First-principles data

PBEsol run on InSc2AlS6 in R3 finished: E_f = -1.35 eV per atom
MACE-MPA-0 (machine-learned potential) run on MgSn₃O₄ in P4mm (remark: doubtful: it includes the strain energy of another functional's geometry) finished: E_f = -1.66 eV per atom
PET-OMAD-S (machine-learned potential) run on BiLiPd₂ in Fm-3m finished: E_f = -0.44 eV per atom
PBEsol run on Hf₂PbSrO₆ in Amm2 finished: E_f = -3.08 eV per atom
PBEsol run on Pt5Te4 in P21/c finished: E_f = -0.29 eV per atom
PBE run on Au₂ClBr in Amm2 (remark: doubtful: it includes the strain energy of another functional's geometry) finished: E_f = 0.11 eV per atom
PBE run on InAlO3 in R3m finished: E_f = -2.19 eV per atom
SevenNet-l3i5 (machine-learned potential) run on ZnSnAs₂ (zinc tin diarsenide) in P-4m2 finished: E_f = -0.19 eV per atom [lab value: ZnSnAs2 (I-42d): formation enthalpy -58.6 kJ/mol, or -0.152 eV/atom]
PET-OMat-S (machine-learned potential) run on MoTiZrC in P-6m2 finished: E_f = -0.25 eV per atom
SCAN run on CaF₂ (calcium difluoride) in P4/mmm (remark: doubtful: it includes the strain energy of another functional's geometry) finished: E_f = -3.99 eV per atom [lab value: CaF2 (fluorite, Fm-3m): formation enthalpy -1229.3 kJ/mol, or -4.2469 eV/atom (298 K)]
PBEsol run on MnWC2 in Amm2 finished: E_f = 0.57 eV per atom
r2SCAN run on Al₅InN₅Sb in P3m1 finished: E_f = -0.99 eV per atom
PBEsol run on cubic Laves phase Co₂Ti (remark: doubtful) finished: E_f = -0.35 eV per atom
PW91 run on WRu2Co3 in P3m1 (remark: doubtful: it includes the strain energy of another functional's geometry) finished: E_f = 0.20 eV per atom
PBE+D4 run on Bi₂Te₃ (dibismuth tritelluride), atomically thin sheet finished: E_f = -0.13 eV per atom
rev-vdW-DF2 run on MgPbO2 in P4mm finished: E_f = -1.85 eV per atom
r2SCAN run on AlGa₂N₃ in P3m1, ordered, space group P3m1, 33% unlike pairs finished: E_f = -0.97 eV per atom
SevenNet-0 (machine-learned potential) run on In₇Cu₄Sb in R3m finished: E_f = 0.00 eV per atom
rev-vdW-DF2 run on CaPbF4 in P4/nmm finished: E_f = -3.05 eV per atom
PBE run on BaBPF₁₀ in P-62m finished: E_f = -3.05 eV per atom
LDA run on BaB2ZrO6 in R-3 (remark: doubtful: it includes the strain energy of another functional's geometry) finished: E_f = -3.25 eV per atom
MACE-MPA-0 (machine-learned potential) run on ScAlO₃ (scandium orthoaluminate) in R3c finished: E_f = -3.39 eV per atom
PBE+U run on Ni₂CuO₄ in Fd-3m finished: E_f = -0.99 eV per atom
r2SCAN run on InSe (indium(II) selenide), atomically thin sheet finished: E_f = -0.66 eV per atom
PBE run on Ti₃SnPb₂O₉ in P4/mmm finished: E_f = -2.27 eV per atom
revPBE run on Ni₂PtTiSi₈ in Cmmm (remark: doubtful: it includes the strain energy of another functional's geometry) finished: E_f = -0.21 eV per atom
PBE run on Ga₉Ni₃La₂ in Cmcm finished: E_f = -0.49 eV per atom
LDA run on WCs₂I₆ in Fm-3m finished: E_f = -1.08 eV per atom
SevenNet-l3i5 (machine-learned potential) run on Sc2TiAlO6 in Fm-3m finished: E_f = -2.76 eV per atom
rev-vdW-DF2 run on YInScN₃ in P-3m1 (remark: doubtful: it includes the strain energy of another functional's geometry) finished: E_f = -1.26 eV per atom
PBE run on Lu2Ni2In in P4/mbm finished: E_f = -0.54 eV per atom
PBE+U run on Pd₄Nd₇Gd₄Li₉ in Cmmm finished: E_f = -0.16 eV per atom